First-principles data

PBEsol run on orthorhombic ordered Hf0.125Ti0.875Si (space group No. 69), +1% (100) biaxial strain finished: density of states within about 0.4 eV of the Fermi energy = 0.591 states/eV per atom, elastic strain energy = 1.601 meV per atom, average in-plane stress (σ_xx + σ_yy)/2 (tensile > 0) = 1.980 GPa
rSCAN run on monoclinic Ga6SbPSe4 (space group No. 12) finished: density of states within about 0.4 eV of the Fermi energy = 0.290 states/eV per atom
LDA run on CoS2 (space group Pa-3), no spin finished: density of states within about 0.4 eV of the Fermi energy = 0.761 states/eV per atom
PBE run on trigonal In3Al3N4P2 (space group No. 156), pressure: 9 GPa finished: density of states within about 0.4 eV of the Fermi energy = 0.098 states/eV per atom
LDA run on hexagonal magnesium cobalt germanide MgCo6Ge6 (space group No. 191), -1% (10-10) biaxial strain finished: density of states within about 0.4 eV of the Fermi energy = 0.604 states/eV per atom
r2SCAN+SOC run on monoclinic hafnium titanium iridium silicide Hf2Ti5IrSi8 (space group No. 6), +1.2% (010) biaxial strain finished: density of states within about 0.4 eV of the Fermi energy = 0.455 states/eV per atom
r2SCAN run on monoclinic Ti6CN5 (space group No. 10), +3% strain along [010], no Poisson relaxation (remark: doubtful: the average over energy may be far from the value at the Fermi level itself, and can even change the other way) finished: density of states within about 0.4 eV of the Fermi energy = 0.401 states/eV per atom
PBE run on tetragonal intermetallic MnFePtNi (space group No. 99), +3% (100) biaxial strain finished: density of states within about 0.4 eV of the Fermi energy = 0.772 states/eV per atom, max. atomic spin moment m_s = 3.633 μB